Simulation summary

1. MgCoMn3O8 (C2/m, no. 12): r2SCAN+U site moments (Co) 0.06 μB
2. Cs2CaCdCl6 (Fm-3m, no. 225): r2SCAN+rVV10 nearest neighbours (Cd–Cl) 2.61 Å, nearest neighbours (Ca–Cl) 2.68 Å, nearest neighbours (Cs–Cl) 3.74 Å
3. La8Cu2Zn (C2/m, no. 12): r2SCAN permittivity at 633 nm (ε1) -13, permittivity at 633 nm (ε2) 24
4. Fr3Sb (P6_3/mmc, no. 194), 121Sb Mössbauer resonance: r2SCAN+rVV10 isomer shift against InSb (Sb) 0.39 mm/s, quadrupole coupling (Sb) -1.25 mm/s, field gradient Vzz (Sb) 2.86 ×10²¹ V/m², field gradient's asymmetry (Sb) 0.00
5. C12H14Cl4N4O2Pt (P-1): r2SCAN shifted to the HSE06 gap with spin–orbit coupling computed onset above band gap 0.04 eV, onset of direct absorption at 10 per μm 2.63 eV, direct absorption at 589 nm 0.00 per μm, efficiency of an ideal solar cell 0.5 μm thick by direct absorption 10.5 %
6. ThNH (F-43m, no. 216): r2SCAN mean electron effective mass 0.68 electron masses
7. CaGe3Cl8 (Cm, no. 8): HSE06 computed least direct gap 3.03 eV, computed band gap with spin-orbit coupling 2.97 eV
8. WCrRuPt (Pmmm, no. 47): r2SCAN interband ε2 (3 eV) 27, interband ε2 (5 eV) 10
9. Rb5PtAs2 (P6_3/mmc, no. 194): r2SCAN+rVV10 bulk modulus 18 GPa
10. Ca3Ag4Si2 (C2/m, no. 12): r2SCAN volume 23 Å³ per atom
11. V6PdSn (Pm-3, no. 200): r2SCAN field gradient Vzz (V) 1.68 ×10²¹ V/m², field gradient's asymmetry (V) 0.79, quadrupole coupling size (V) 2.11 MHz, highest NQR line (V) 0.421 MHz, field gradient Vzz (Pd) 2.18 ×10²¹ V/m², field gradient's asymmetry (Pd) 0.00
12. K2Gd4Cu4S9 (C2/m, no. 12): r2SCAN formation energy -1.6 eV per atom